First-principles data

PBEsol gives Pb₂HfSnO₆ (space group P4/mmm) a formation energy of -1.99 eV/atom. rSCAN predicts that Ge₂BiSbTe₅ (space group Cm) (remark: doubtful: it includes the strain energy of another functional's geometry) has a formation energy of -0.07 eV/atom. SevenNet-l3i5 (machine-learned potential) predicts that Au2CuGe3 (space group P-3m1) has a formation energy of 0.04 eV/atom. PBEsol gives MnPtNi₆ (space group P4/mmm) a formation energy of -0.05 eV/atom.